gas-phase silylation Cu(Me-amd) + Si2H6 → Cu(SiH3) + SiH3N(C(CH3)(NCH3))(CH3), Me-amd: N,N'-dimethylacetamidinate by PBE0-D3(BJ) on a saddle from the learned potential OrbMol-v2 (remark: not checked against measurements; DFT didn't confirm this saddle) -> electronic energy of the singlet transition state relative to the separated reactants -72.6 kJ/mol
OH adsorbed on RhAl(110) exposing both Al and Rh atoms by rev-vdW-DF2 -> nearest surface Al distance from adsorbate O 1.97 angstrom, nearest surface Rh distance from adsorbate O 2.37 angstrom, adsorbate O–H bond length 0.98 angstrom
amorphous Si3N4 with surface NH2 (4.3 nm⁻²) and NH (4.3 nm⁻²), band of the N-H stretch of NH bonded to two Si (2 modes per cell), 1.2 nm² supercell by r2SCAN+rVV10 (remark: such values missed their lab check in r2SCAN+rVV10; one small patch, and a learned potential made the glass) -> intensity-weighted harmonic frequency ΣI_iω_i/ΣI_i 3554 cm^-1, fundamental frequency in the Morse oscillator model 3394 cm^-1, harmonic frequency of the deuterated isotopologue (D replacing H) 2600 cm^-1
an isolated pair of neutral As and Br atoms, lowest electronic state found by scalar-relativistic r2SCAN -> HOMO level at 1.2 Å separation -3.50 eV, HOMO level at 1.3 Å separation -3.66 eV, HOMO level at 1.4 Å separation -3.85 eV, HOMO level at 1.5 Å separation -4.06 eV, HOMO level at 1.6 Å separation -4.29 eV, HOMO level at 1.8 Å separation -4.76 eV
Fe-doped polar orthorhombic HfO2 (Pca2₁) with Fe on 18.8% of cation sites and charge-compensating vacancies on 4.69% of O sites, fully relaxed (zero stress), one Hf26Fe6O61 SQS realization, single ferroelectric domain, Voigt axes 1 ∥ long lattice vector and 3 ∥ P counted from fluorite by HSE (remark: not checked against measurements) -> piezoelectric coefficient d33 -2.5 pm/V, piezoelectric coefficient d31 -6.5 pm/V, piezoelectric coefficient d32 -1.6 pm/V, piezoelectric coefficient d15 -5.0 pm/V, piezoelectric coefficient d24 6.3 pm/V, effective thin-film piezoelectric constant d33,f, clamped in plane, along c -3.99 pm/V
[1-210]-tilt (10-18) symmetric grain boundary in hexagonal close-packed ruthenium by r²SCAN (remark: not checked against measurements; the cut leaves faces that lie above the crystal's plain ones) -> work of separation (W_sep) 4.91 J m⁻²
WHF5 → WHF4 + F (gas phase) by ωB97M-V//ωB97X-D3(BJ) (remark: not checked against measurements) -> bond dissociation energy at 0 K 4.22 eV
gaseous WOBr by PBE0-D3(BJ) -> d(W-Br), central atom to ligand 2.437 angstrom, d(W-O), central atom to ligand 1.68 angstrom, central-atom W partial charge, IAO scheme 0.96 e, q_Bader of the central W 1.46 e
Gd-substituted wurtzite Ga0.75Sc0.25N (16.7% cation-site substitution), zero stress, one Ga28Sc12Gd8N48 special quasirandom structure (SQS) by r2SCAN+rVV10 -> average QTAIM atomic charge of Ga 1.62 e, average QTAIM atomic charge of Gd 1.88 e, average QTAIM atomic charge of Sc 1.89 e, average QTAIM atomic charge of N -1.73 e
InGaZnO4 (space group R3m) doped with 3.1×10²¹ cm⁻³ Hf on 25% of the Zn sites, crystal with separate Ga and Zn layers, neutral dopants in a periodic supercell, undoped r2SCAN lattice parameters, without SOC by LAK on r2SCAN geometries (remark: the same calculation in HSE06 missed its lab check) -> m*_opt (electrons) 0.802 m_0, unscreened plasma energy ħω_p 3.25 eV
gaseous GeF4(PMe3), name: tetrafluoro(trimethylphosphine)germanium by binary-encounter-Bethe (BEB) theory on Hartree-Fock orbitals with an ωB97M-V threshold (remark: not checked against measurements) -> electron-impact TICS at 12 eV 0.177 Å², electron-impact TICS at 15 eV 0.585 Å², electron-impact TICS at 20 eV 3.03 Å², electron-impact TICS at 30 eV 8.52 Å², electron-impact TICS at 50 eV 14.1 Å², electron-impact TICS at 70 eV 16.0 Å²
low-density amorphous structure of InGaZnO4 at 5.53 grams per cubic centimetre, Zn atom (bonded to 5 O; 3.97 Å from the defect) at interstitial H (charge -1; as a hydroxyl; nearest metals Ga at 2.3 Å, Ga at 2.4 Å, Ga at 3.0 Å, Ga at 3.0 Å and Ga at 3.1 Å) by LAK on r2SCAN geometries (remark: such values missed their lab check; a learned potential made the glass; metals trap two of the electrons, and in HSE06 such forms are almost never as stable as charge +1; includes a lasting rearrangement of the glass; the sign means little, as η is near 1) -> ⁶⁷Zn NMR quadrupolar coupling parameter C_Q 11.5 MHz
the gas-phase reaction WCl → W + Cl by PBE0-D3(BJ) -> interatomic distance from tungsten to the chlorine atom of the leaving ligand in the reactant 2.264 angstrom, summed Wiberg-Mayer bond order to the departing ligand 1.00, relaxed force constant of the bond that breaks 256 N/m, net Bader charge on the leaving group in the reactant -0.60 e, vertical electronic dissociation energy (unrelaxed fragments) 402 kJ/mol
titanium(IV) carbide [Fm-3m], B_i diffusion by RPBE on rescaled r2SCAN geometries (remark: not checked against measurements) -> E_m (3D diffusion, without ZPE) 1.29 eV, migration energy E_m for three-dimensional diffusion including r2SCAN ZPE 1.30 eV
dissociative attachment process e + CH2I → H⁻ + CHI in the gas phase by B2GP-PLYP-D3(BJ)//ωB97X-D3(BJ) (remark: not checked against measurements; a ground state's spin is unsure) -> thermodynamic threshold (T = 0 K) 3.94 eV
(101)-oriented α-cristobalite SiO2 with 4.9 × 10¹⁴ single ≡Si-OH groups per cm², ordered monolayer of the silanetriol C4H12O3Si (O-H* + R-Si(OH)3 → O-Si(OH)2R* + H2O, R = butyl), 4.9 molecules per square nanometre, with 2 in the computational cell by rev-vdW-DF2 (remark: not checked against measurements; the silanes aren't cross-linked) -> reaction energy per molecule relative to the uncoated surface and gas-phase molecules (negative = favorable) -0.96 eV, reaction energy per unit area relative to the uncoated surface and gas-phase molecules (negative = favorable) -4.7 eV/nm²
gas-phase electron-impact dissociative ionization e + SeHI → SeH⁺ + I + 2e by r2SCAN-D4//ωB97X-D3(BJ) (remark: not checked against measurements) -> thermodynamic threshold (T = 0 K) 11.56 eV
dissociation of adsorbed O2 into 2 adsorbed O atoms on Ir(111) at an O precoverage of 9.7 nm⁻², 1.03 nm² surface supercell by r2SCAN+rVV10//rev-vdW-DF2 (remark: the same calculation in rev-vdW-DF2 missed its lab check on clean surfaces' barriers; the barrier may be too high, as the path starts above the reactants' lowest state; the layer rearranges into a higher form than its reference, and a lower one may exist; the search may have missed a lower arrangement of the layer) -> reverse activation barrier from the separately adsorbed products 1.83 eV, ΔΔE_TS (covered − clean, each vs. gas phase) 1.22 eV
Pd5B2 [C2/c], r2SCAN structure, axes b < c < a by LAK + Boltzmann transport with a constant mean free path (remark: not checked against measurements) -> transverse ordinary magnetoresistance Δρ/ρ_0 (three-axis mean, B × mean free path = 100 T·nm) 2.7 %, transverse ordinary magnetoresistance Δρ/ρ_0 (three-axis mean, B × mean free path = 1000 T·nm) 59 %, orbital Δρ_∥/ρ_0 averaged over three axes at Bℓ = 100 T·nm 1.3 %, orbital Δρ_∥/ρ_0 averaged over three axes at Bℓ = 1000 T·nm 26 %
substitutional tin on the indium site with additional hydrogen in the vicinity of the amorphous Al2O3/bixbyite In2O3(001) interface, depth into In2O3 (bixbyite) from interface 1: 0.9 Å by r²SCAN (remark: one site in one model; one charge is only metastable; the passivant doesn't stay bonded at the defect; its depth differs with its charge; the same calculation in HSE06 missed its lab check) -> +2/+1 transition level above the VBM of bixbyite In2O3 4.52 eV
gas-phase addition Ta((CH3)3CN)(N(CH3)2)3 + H2 → TaH((CH3)3CNH)(N(CH3)2)3 by PBE0-D3(BJ)//ωB97X-D3(BJ) (remark: not checked against measurements) -> ΔH_rxn at 298 K 11.9 kJ/mol
dissociative attachment process e + InCl2(OCH2CF3) → Cl⁻ + InCl(OCH2CF3) in the gas phase by r2SCAN-D4//ωB97X-D3(BJ) (remark: not checked against measurements) -> thermodynamic threshold (T = 0 K) 0.11 eV
isolated system of one neutral strontium atom and one neutral lanthanum atom, lowest-energy state found, classical scattering from the repulsive branch, as a function of c.m. collision energy by scalar-relativistic CCSD(T) (remark: not checked against measurements; less sure, as one determinant describes the pair poorly) -> diffusion cross section at 100 eV 5.97 Å², diffusion cross section at 300 eV 3.62 Å², diffusion cross section at 1000 eV 1.91 Å²
1,2,4-triazole adsorbed on amorphous Si2N2O with 1.7 NH2, 3.4 OH and 3.4 NH per nm², non-dissociative adsorption, θ = 0.85 nm⁻² by HSE06-D3//r2SCAN+rVV10 (remark: not checked against measurements; one small patch, and a learned potential made the glass; the surface is metastable, as it has a lower form) -> E_slab+ads − E_slab − E_ads,free -0.91 eV
intermediate of the gas-phase ligand exchange Cu(acac)2 + AlH3 → CuH(acac) + AlH2(acac), doublet, with both the old and the new bonds; acac: acetylacetonate by ωB97X-D3(BJ) -> distance between the Cu and O atoms whose bond is broken in the reaction 1.98 angstrom, MBO(Cu–O) for the bond broken during the reaction 0.54, distance between the Al and H atoms whose bond is broken in the reaction 1.71 angstrom, MBO(Al–H) for the bond broken during the reaction 0.46, r(Cu–H) for the bond made in the reaction 1.66 angstrom, Cu-H Mayer bond order (bond formed by the reaction) 0.51
C2H5NO2(aq) ⇌ H⁺(aq) + C2H4NO2⁻(aq), ligand, in any protonation state: glycinate by ωB97M-V/SMD//B3LYP-D4 with no outer waters and a literature proton hydration energy (remark: this method missed its lab check; the method's mean absolute error on like measurements is 3.0 log units) -> negative base-10 logarithm of the acid dissociation constant at 25 °C 9.1, standard Gibbs free energy change for the reaction at 25 °C 51.9 kJ/mol
*SiFI2 → *SiFI + *I on the Ni/Si-terminated NiSi(111) facet by rev-vdW-DF2 (remark: not checked against measurements; the surface itself rearranges; an adsorbate has partly split) -> reaction energy with each species adsorbed separately -0.69 eV
reaction Al(N(CH3)2)(acac)* → Al(acac)* + N(CH3)2* on Al-terminated θ-CuAl2(001), acac: acetylacetonate by rev-vdW-DF2 -> Al-N bond length in the transition state (breaking bond) 3.13 angstrom, absolute value of the transition-state imaginary frequency, frozen slab 76 cm^-1, total net Bader charge of the adsorbed species in the TS geometry -2.05 e, ZPE difference between transition state and initial state -0.06 eV
the gas-phase oxidative addition IrCp(CO) + SiH2Cl2 → IrH(SiHCl2)Cp(CO) by PW6B95-D3(BJ)//ωB97X-D3(BJ) (remark: the same calculation in ωB97M-V missed its lab check on activation energies; strong spin-orbit coupling is left out) -> transition-state enthalpy relative to the separated reactants at 298 K for the triplet pathway -8.0 kJ/mol
one N atom replacing one O atom in amorphous In-Ga-Zn oxide (In:Ga:Zn atomic ratio 2:2:1), 3-site average, replaced O surrounded by 2 In and 1 Ga by HSE (remark: a learned potential made the glass; not checked against measurements, and a related check on crystals missed; a single hole may be bound too weakly) -> effective U parameter (correlation energy) 0.13 eV
polar orthorhombic ZrO2 whose cation sites are 3.12% Ga and 3.12% Sc, with 1.56% of the O sites vacant to compensate, zero stress, one Zr30GaScO63 special quasirandom structure (SQS) by HSE (remark: not checked against measurements) -> lattice constant a 5.257 angstrom, lattice constant b 5.051 angstrom, c-axis length 5.084 angstrom
polar orthorhombic (Pca21) HfO2 with Gd on 6.25% of the cation sites and Nb on 6.25% of the cation sites, stress-free, one quasi-random Hf28Gd2Nb2O64 cell, lowest unconstrained path found for polarization reversal in 32 formula units by r²SCAN (remark: not checked against measurements; its saddle is one of uniform reversal) -> ferroelectric switching barrier 52.1 meV per formula unit